First-principles data

VP4 (No. 15), -0.8% (100) biaxial strain by PET-OMat-S (machine-learned potential) (remark: without LO-TO splitting) → highest phonon wavenumber at q = 0 (without LO–TO splitting) 470 cm-1
CaHAs (No. 62) by DFT-r2SCAN (remark: without LO-TO splitting) → highest phonon wavenumber at q = 0 (without LO–TO splitting) 2033 cm-1
MgY4Se7 (No. 8), +1% uniaxial deformation along [010] by DFT-r2SCAN (remark: doubtful: this method may have relaxed the cell to another structure than the given one; without LO-TO splitting) → highest phonon wavenumber at q = 0 (without LO–TO splitting) 248 cm-1
Ba3La4O9 (No. 148) by MACE-MPA-0 (machine-learned potential) (remark: without LO-TO splitting) → highest phonon wavenumber at q = 0 (without LO–TO splitting) 603 cm-1
WV2SiC4 (No. 156) by DFT-PBEsol (remark: without LO-TO splitting) → highest phonon wavenumber at q = 0 (without LO–TO splitting) 755 cm-1
ordered BeTe0.75Se0.25 (No. 38), ε_biax = +3% in the (010) plane, all other strains zero by DFT-PBEsol (remark: without LO-TO splitting) → highest phonon wavenumber at q = 0 (without LO–TO splitting) 493 cm-1
Al3PAsSb (C222) by DFT-PBEsol (remark: without LO-TO splitting) → highest phonon wavenumber at q = 0 (without LO–TO splitting) 397 cm-1
CuBC4N4 (No. 215) by BLYP (remark: without LO-TO splitting) → highest phonon wavenumber at q = 0 (without LO–TO splitting) 2272 cm-1
Zr4GaZnC2 (No. 187) by DFT-PBEsol (remark: without LO-TO splitting) → highest phonon wavenumber at q = 0 (without LO–TO splitting) 574 cm-1
BaCdOPo (No. 186) by DFT-PBEsol (remark: without LO-TO splitting) → highest phonon wavenumber at q = 0 (without LO–TO splitting) 482 cm-1
V3Al (P4/mmm), -2.4% biaxial strain in the (100) plane by AM05 (remark: without LO-TO splitting) → highest phonon wavenumber at q = 0 (without LO–TO splitting) 353 cm-1
HfHgSe2 (No. 166) by DFT-PBEsol (remark: without LO-TO splitting) → highest phonon wavenumber at q = 0 (without LO–TO splitting) 225 cm-1
CdHg2In3Sb3Te3 (No. 8) by DFT-PBEsol (remark: without LO-TO splitting) → highest phonon wavenumber at q = 0 (without LO–TO splitting) 180 cm-1
LiAlS2 (P3m1) by DFT-PBEsol (remark: without LO-TO splitting) → highest phonon wavenumber at q = 0 (without LO–TO splitting) 467 cm-1
TiMo3 (No. 225) by DFT-r2SCAN (remark: without LO-TO splitting) → highest phonon wavenumber at q = 0 (without LO–TO splitting) 298 cm-1
ordered Mn3In0.5Ga0.5C (No. 225), +2% uniaxial deformation along [001] by DFT-r2SCAN (remark: without LO-TO splitting) → highest phonon wavenumber at q = 0 (without LO–TO splitting) 638 cm-1